First-principles data

According to rev-vdW-DF2 on r2SCAN+rVV10 geometries, one triplet O2 molecule in amorphous GeSe2 (at one cell's bottleneck, centred 2.47 Å from the nearest atom of the undisturbed glass, closest contact O to Se 3.01 Å) (remark: not checked against measurements; a learned potential made the glass; the search can miss sites where the gas takes an electron or reacts; the top is approximate, as no saddle converged) has a barrier to permeation (highest point of the easiest path through the glass, relative to the free gas) of 0.43 eV and a barrier to diffusion (highest point of the easiest path through the glass, relative to the lowest site) of 0.69 eV.

According to ωB97M-V/SMD//B3LYP-D4, TS2 (MoO$_{2}$(OH)-OMoO$_{2}$OH + HBr, Mo–O cleavage, MoO$_{3}$ cluster model, aq.) (3 further explicit waters, etchant at 1 mol/L, its parts already together, a path on which the metal first binds the new group; at this point: Mo-O breaks) (remark: the vibrations don't confirm a saddle) has a Mo-O Wiberg bond order (bond to the leaving group) of 0.04 and an intrinsic atomic orbital charge on the leaving O of -0.59 e.

According to r2SCAN+rVV10, the etch step CHF3(g) → CF2 (near the surface, with no covalent bond to it) + F (on 1 Ti) + H (on 1 O), with the surface's Ti-O parted (CHF3 breaking its C-F bond) on adsorbate-free anatase TiO$_{2}$(001) (surface area of 1.28 nm² per cell) (remark: other bonds change too; the saddle covers only a later part of the step; the surface is metastable, as it has a lower form) has a Bader charge of the reacting Ti atom at the transition state of 2.33 e, a Bader charge of the reacting O atom at the transition state of -1.07 e, a Bader charge of the reacting C atom at the transition state of 1.46 e and a Bader charge of the reacting F atom at the transition state of -0.65 e.

At the r2SCAN+rVV10 level, a 3-atom indium cluster supported on monolayer HfS$_{2}$ in the 1T phase (minimum-energy configuration found, non-reacted with the surface) (remark: this method missed its lab check) shows a binding energy per atom against isolated adatoms (positive if bound) of -0.13 eV, an energy to detach one atom as an isolated adatom of -0.20 eV and a binding energy per atom against free atoms (positive if bound) of 2.13 eV.